Calculated properties

Within ωB97M-V/SMD//B3LYP-D4, the aqueous cleavage of the B-O bond of B(OH)2-OPO(OH)2 (a cluster model of borophosphosilicate glass) by water (helped by H3PO4) (3 further explicit waters, etchant at 1 mol/L, associative path) (remark: this method missed its lab check) is found to have a ΔG‡ component at 25 °C from the electronic energy in vacuum of 69.2 kJ/mol, a solvation part of ΔG_act (continuum model, T = 25 °C) of -40.2 kJ/mol, a ΔZPE term of the free-energy barrier ΔG‡ at 25 °C of -0.6 kJ/mol, a finite-temperature enthalpy correction to the Gibbs free energy barrier (without ZPVE) at 25 °C of -3.1 kJ/mol and a −TΔS‡ at 25 °C of 6.4 kJ/mol.
the dissociative attachment of a free electron to BeBr₂ (gas phase, products BeBr⁻ and Br) was studied in PBE0-D3(BJ)//ωB97X-D3(BJ) (remark: not checked against measurements), where its thermodynamic threshold (T = 0 K) equals 3.58 eV.
Within DD-PBE0, an interstitial N₂ in amorphous InGaZnO_x (In:Ga:Zn = 2:2:1) (at a site beside a void where it rests at charge 0 as an N2 molecule, with N bonded to no metal, and N bonded to no metal, Fermi level at the conduction band minimum, against N2 gas) (remark: a learned potential made the glass; not checked against measurements; without dispersion; one site in one model) is found to have a defect formation energy, q = 0 of 0.29 eV.
Within rev-vdW-DF2 on r²SCAN+rVV10 geometries, the reaction Si-O + H2O → Si-OH + H-O of one molecule with one Si-O bond in BPSG dielectric containing three boron and two phosphorus atoms per 14 silicon atoms (represented by Si₂₈B₆P₄O₇₅) (at one 1.61 Å bond picked as typical, with the attacked Si bonded to 4 O, and the leaving O to 2 Si at an angle of 144° to the bond) (remark: not checked against measurements; the glass is a bond-switching model; other bonds change too) is found to have a pre-reaction complex (PRC) formation energy from the free gas molecule and the empty glass host of -0.72 eV.
Within transition-state theory on r²SCAN+rVV10, the reaction [S]* + Ru(tmm)(CO)3 → [S]Ru(tmm)(CO)2* + CO (Ru(tmm)(CO)3 = tricarbonyl(trimethylenemethane)ruthenium) at a full inhibitor layer of butanethiol (bound by BuSH → C4H9* + S* + ½ H2; 2.7 per nm²) on bare W(110) surface (1.48 nm² cell, gas at 10 Pa) (remark: not checked against measurements; from a constrained structure, not a true saddle; with estimated vibrations) is found to have a log10(A / s⁻¹) for the reaction from the adsorbed state at 250 °C of 10.3 and a log10 of the first-order rate constant for reaction of the adsorbed species, in s⁻¹, at 250 °C of 1.5.
Within optB88-vdW//rev-vdW-DF2, the CH₂C(C)O/Pt(111) adsorption system (remark: the same calculation in rev-vdW-DF2 missed its lab check) is found to have an E_f [CH₄(g)/H₂O(g)/H₂(g) reference] of 3.84 eV.
An O atom (of a hydroxyl; neighbours In at 2.20 Å (which has 6 O), In at 2.23 Å (6 O), In at 2.27 Å (5 O); H at 0.999 Å; 1.0 Å from the defect) at interstitial H (charge +1; as a hydroxyl; nearest metals In at 2.6 Å, In at 2.6 Å, In at 2.7 Å, Ga at 2.8 Å and Ga at 2.9 Å) in non-crystalline In–Ga–Zn oxide with [In]:[Ga]:[Zn] = 3:1:2 was studied in r2SCAN (remark: such values missed their lab check; a learned potential made the glass), where its ¹⁷O NMR quadrupolar coupling parameter C_Q equals -4.28 MHz and its η_Q equals 0.63.
Within r²SCAN-D4//ωB97X-D3(BJ), the product complex of the gas-phase reaction HF + Si(OH)3(Si(OH)3) → SiH(OH)3 + SiF(OH)3 (singlet; second reactant: a molecular model of an oxygen vacancy, which is an Si-Si bond; surface modeled: silica) (remark: not checked against measurements) is found to have a H_rel (298 K, separated reactants as zero) of -223.8 kJ/mol.
GaAs:Ge (F-43m, N_Ge = 3.4×10²⁰ cm⁻³, 1.56% of As sites) (periodic array of neutral dopants, at the undoped r2SCAN lattice, no spin-orbit coupling) was studied in LAK on r²SCAN geometries (remark: not checked against measurements), where its hole–dopant scattering potential (rms matrix element × cell volume) for states 0.48 Å⁻¹ apart and 0.20 eV from the band edge equals 68 eV Å³.
A surface Mo atom (bonded to H and 10 Mo, and to C and Ga of the adsorbate; 0.2 Å above the adsorbate-free surface's top heavy atom) beside reacted GaEt3 (split into C4H10Ga (on Mo) and C2H5 (on Mo)) on pristine Mo(110) (coverage 0.89 per nm²) was studied in r²SCAN on r²SCAN+rVV10 geometries (remark: other products may be lower), where its Bader effective charge of molybdenum in the ground state equals 0.24 e and its final-state partial charge on Mo from Bader analysis, including the charge of the core hole equals -0.20 e.
Within r²SCAN+rVV10 on rev-vdW-DF2 geometries, an ordered monolayer of the thiol C12H10S (R-SH → RS* + H*, R = biphenyl-4-yl, H* on a surface anion) on adsorbate-free anatase TiO₂(101) (remark: this kind of calculation missed its lab check; at one density or more, protons moved, so the layer isn't quite the equation's product) is found to have a surface density that minimises the energy per adsorbed molecule (2.58, 3.45 and 5.17 compared) of 2.58 molecules/nm².
perovskite SrTiO3 ((110) film clamped to the lattice of CaRuO3, space group Imm2, pseudocubic axes a ≤ b) was studied in PBEsol (remark: not checked against measurements; functionals disagree on whether it's polar; omits the quantum motion that keeps real SrTiO3 non-polar), where its mean polar displacement Δ_Ti along a equals 0.035 Å, its b component of the average Ti polar displacement equals 0.035 Å and its site-averaged Ti polar displacement δ_c equals 0.000 Å.